Calculated properties

We ran HSE06 hybrid DFT on V_O with NH added, near the amorphous SiO2/amorphous InGaZnO4 interface (6.4 Å into the amorphous InGaZnO4 from interface 1) (remark: one site in one model; the passivant doesn't stay bonded at the defect; this method missed its lab check) and found that its A_iso(14N) of the atom with the highest spin population, q = +5 is 47.5 MHz. When the etch step HBr(g) → Br (on 1 Al) + H (on 1 O), with the surface's O-Al and O-Al parted (HBr splitting its H-Br bond, starting over Al and O) on amorphous Al2O3 with 7.2 × 10¹⁴ F atoms/cm² (1.11 nm² cell) is calculated with r2SCAN+rVV10 (remark: one patch of a glass that a learned potential made; the surface is metastable, as it has a lower form; charges from the smooth valence density), the q_Bader(reacting O) at the TS is -1.57 e, the q_Bader(reacting Al) at the TS is 2.51 e, the q_Bader(reacting Br) at the TS is -0.43 e and the q_Bader(reacting H) at the TS is 0.37 e. We ran r2SCAN meta-GGA on V_Ga–V_P in 3C-GaP (charge -2, atom: Ga with 4 P at 2.31 to 2.39 Å, 3.8 Å from the defect) and found that its Ga Bader charge q (ground state) is 0.77 e and its change in Ga Bader charge relative to the perfect crystal is -0.03 e. When interstitial P in Mo3Al (space group Pm-3n) (most stable site, P next to 3 Mo and 2 Al, host Mo displaced off the lattice sites, P taken from P2 gas) is calculated with r2SCAN+rVV10 on rescaled r2SCAN geometries (remark: not checked against measurements), the solution energy E_sol excluding zero-point energy is 3.25 eV and the ΔE_sol (with r2SCAN ZPE correction) is 3.30 eV. When the gas-phase oxidative addition RhCl(CO) + Cl2 → RhCl3(CO) is calculated with ωB97X-D3(BJ), the atomic charge of Rh in the first reactant from Hirshfeld population analysis is 0.40 e, the length of the reacting Cl–Cl bond in the second reactant is 1.98 Å, the Cl–Cl Mayer BO (reacting bond of reactant 2) is 1.10 and the Hirshfeld charge of the reacting Cl atom in the second reactant is 0 e. We ran RPBE on NbN (space group Fm-3m, no. 225) (in compression along [100], other stresses relaxed) (remark: in r2SCAN the structure is unstable, or nearly so, even before it's strained) and found that its σ_true (compression positive) at compressive strain ε = 12% is 131.3 GPa, its σ_true (compression positive) at compressive strain ε = 14% is 169.7 GPa, its σ_true (compression positive) at compressive strain ε = 16% is 212.2 GPa, its σ_true (compression positive) at compressive strain ε = 18% is 257.4 GPa, its σ_true (compression positive) at compressive strain ε = 20% is 313.4 GPa and its σ_true (compression positive) at compressive strain ε = 22% is 365.0 GPa. When gaseous InMe(vinyl) (name: methyl(vinyl)indium) is calculated with G0W0@ωB97X-D3(BJ)//ωB97X-D3(BJ) (remark: not checked against measurements), the binding energy of occupied level 7, counted from the highest, with levels of like energy grouped is 13.8 eV, the binding energy of occupied level 8, counted from the highest, with levels of like energy grouped is 14.0 eV, the binding energy of occupied level 9, counted from the highest, with levels of like energy grouped is 15.5 eV, the binding energy of occupied level 10, counted from the highest, with levels of like energy grouped is 18.5 eV, the binding energy of occupied level 11, counted from the highest, with levels of like energy grouped is 18.6 eV and the binding energy of occupied level 12, counted from the highest, with levels of like energy grouped is 21.6 eV. When a bilayer of GaSe-type In2SeTe (Te-In-In-Se from the bottom) on GaSe-type In2SeTe (Se-In-In-Te from the bottom) in AbbA AccA stacking (sites lettered from the bottom, anions in capitals) is calculated with rev-vdW-DF2 (remark: not checked against measurements; sensitive to the choice of valence shells), the ΔE w.r.t. AbbA BaaB stacking is 97.35 meV per unit cell and the interlayer distance between facing atomic planes is 4.101 Å. When lanthanum- and tantalum-doped TiO2 anatase (1 La and 1 Ta in place of titanium in 8 formula units) (lowest arrangement found, stress-free, space group P1, the ideal anatase cell's axes a ≤ b) is calculated with r2SCAN+rVV10 (remark: this method missed its lab check; the cell is polar, so this may be a frozen ferroelectric's response), the Δε_soft/ε_ion along c is 0.21. We ran B3LYP-D4/C-PCM on the aqueous oxidation of the Si-H bond of Si(SiH3)F2-H (a cluster model of silicon) by H2O2 with HCl (3 further explicit waters, etchant at 1 mol/L, its parts already together, multistep oxidation) (remark: this method missed its lab check) and found that its Gibbs free energy rise ΔG (25 °C, between the two barrier-defining points of ωB97M-V) is 82.1 kJ mol⁻¹. We ran rev-vdW-DF2 on the reaction Ti(N(CH3)2)3(Cp)* → Ti(N(CH3)2)3* + (Cp)* on Si-terminated C54-TiSi2(111) precovered with 2.8 (Cp) per nm² (1.82 nm² cell) and found that its breaking Ti-C bond distance at the TS is 3.09 Å, its magnitude of the TS imaginary frequency with the slab atoms held fixed is 54 1/cm, its total net Bader charge of the adsorbed species in the TS geometry is 0.03 e and its ZPE(TS) − ZPE(reactant state) is -0.03 eV. When a surface Al atom (bonded to 7 Al, and to Cl and Ta of the adsorbate; 0.3 Å above the adsorbate-free surface's top heavy atom) beside intact adsorbed TaCl5 on adsorbate-free Al(111) (coverage 0.91 per nm²) is calculated with r2SCAN+rVV10, the length of the shortest aluminum–aluminum bond is 2.79 Å, the longest Al–Al bond is 3.01 Å, the interatomic distance of the Al-Cl bond (substrate to adsorbate) is 2.33 Å and the interatomic distance of the Al-Ta bond (substrate to adsorbate) is 3.10 Å.